DFT results

| Compound | Space group | Case | Functional | Remark | Vertical emission energy for radiative electron capture at charge state +1 [eV] | Vertical optical ionization energy, electron to the conduction band, initial charge state 0 [eV] | Vertical emission energy for radiative hole capture at charge state 0 [eV] | E_abs for hole photoemission to the valence band from q = +1 (vertical) [eV] |
|---|---|---|---|---|---|---|---|---|
| HfO2 | Pca21 | C on O's site, on the O site with 3 Hf neighbours at a mean 2.10 Å, net spin 1 μB at charge +1 and 0 μB at charge 0, in a metastable form at charge +1 | HSE06 | such energies were too low in their lab check | 1.94 | 4.22 | 1.87 | 4.15 |